DFT results

formula, space group, case, method, remark, result
zinc-blende GaAs, F-43m, "vacancy of As next to a vacancy of Ga, charge -1, spin 1/2, about Cs symmetry, nucleus: As with 4 Ga at 2.44 to 2.49 Å, 2.47 Å from the atom with the most spin, mean of 2 alike", r2SCAN on HSE06 geometries, "this charge is never the stable one; the sign means little, as η is near 1", quadrupole coupling eQVzz/h of ⁷⁵As 32.5 MHz
alpha-quartz SiO2, P3221, "As on Si's site next to interstitial H, charge +1, spin 1/2, about C1 symmetry, nucleus: As with 4 O at 1.71 to 2.20 Å, part of the defect and with the most spin", DD-PBE0 on HSE06 geometries, this charge is never the stable one, quadrupole coupling eQVzz/h of ⁷⁵As -81.8 MHz; net spin on the atom (in its Voronoi cell) 0.417 electrons